Calculated properties

* tetragonal CaZrIr2 (space group P4/mmm): PET-OMAD-S (machine-learned potential) mean atomic volume 18 Å³ per atom
* monoclinic SrPb2I6 (space group C2/m): rVV10 mean atomic volume 43 Å³ per atom
* orthorhombic Rb4O8I3Cl (space group Imm2): r2SCAN mean atomic volume 21 Å³ per atom
* tetragonal Ba2ScN4 (space group I4/mmm): SevenNet-l3i5 (machine-learned potential) mean atomic volume 19 Å³ per atom
* orthorhombic AgCrSnSe4 (space group Imma): GAM mean atomic volume 26 Å³ per atom
* tetragonal CuAlTeS (space group P-4): PBEsol mean atomic volume 22 Å³ per atom
* monoclinic Ga2AlAs3 (space group Cc): PBEsol mean atomic volume 23 Å³ per atom
* rhombohedral RuNiCu2 (space group R3m): r2SCAN mean atomic volume 12 Å³ per atom